Within PBE, tetragonal SrCaRu2O6 (I-42m, #121) is found to have a total magnetic moment per atom of 0.34 μB per atom.
Copper substituting for zinc (CuZn) (next to 3 S and 1 Te) in rhombohedral ordered ZnS0.5Te0.5 (R3m, #160) (1/14 substitution) was studied in PET-OMat-S (machine-learned potential), where its substitution energy E_sub equals 1.00 eV.
Within PBEsol, the (11-20) surface plane of rhombohedral FePd (R-3m, #166) (9.3 Å slab) is found to have an electron work function of 4.47 eV.
In experiments on TaN (phase not stated), the formation enthalpy is -252.3 kJ/mol, or -1.307 eV/atom (298 K). Within SevenNet-l3i5 (machine-learned potential), θ-TaN is found to have a formation enthalpy of -1.18 eV per atom.